Calculated properties

crystal	space group	method	VB1–VB2 splitting [eV]
CsNbS3	P21/m	r²SCAN+rVV10	0.15